{"compound": "ordered Ge0.125Si0.875", "space_group": "R3m, #160", "method": "r2SCAN meta-GGA", "formation energy [eV per atom]": 0.0}
{"compound": "AgCoSn2O6", "space_group": "C222, #21", "method": "PBE+U", "formation energy [eV per atom]": -1.4}
{"compound": "MgAu3", "space_group": "Pm-3m, #221", "method": "r2SCAN meta-GGA", "formation energy [eV per atom]": -0.4}
{"compound": "NaCaLaCl6", "space_group": "P312", "method": "DFT (PBE)", "formation energy [eV per atom]": -2.3}
{"compound": "Al4Sb3P", "space_group": "Amm2", "system": "Imm2 order", "method": "DFT (PBEsol)", "formation energy [eV per atom]": -0.2}
{"compound": "Ag3Cu3Sn2", "space_group": "P-6m2", "method": "LAK", "remark": "doubtful: it includes the strain energy of another functional's geometry", "formation energy [eV per atom]": 0.2}
{"compound": "MgBi2SnO6", "space_group": "R3", "method": "MACE-MPA-0 (machine-learned potential)", "formation energy [eV per atom]": -1.8}
{"compound": "Sn3GeTe8", "space_group": "P2/m", "method": "DFT (PBE)", "remark": "doubtful: it includes the strain energy of another functional's geometry", "formation energy [eV per atom]": -0.1}
{"compound": "Pb2LaIrO6", "space_group": "R-3, #148", "method": "DFT (PBE)", "formation energy [eV per atom]": -1.6}
{"compound": "Cr3Hf2ZrN6", "space_group": "Amm2, #38", "method": "r2SCAN meta-GGA", "remark": "doubtful: it includes the strain energy of another functional's geometry", "formation energy [eV per atom]": -1.4}
{"compound": "NaS", "space_group": "F-43m, #216", "method": "DFT-LDA", "remark": "doubtful: it includes the strain energy of another functional's geometry", "formation energy [eV per atom]": -0.1, "measured": "Na2S2 (P-62m): formation enthalpy -94.9 kcal/mol (298 K)"}
{"compound": "InB2Sb3", "space_group": "Fmm2, #42", "method": "MACE-MPA-0 (machine-learned potential)", "remark": "doubtful: it includes the strain energy of another functional's geometry", "formation energy [eV per atom]": 0.8}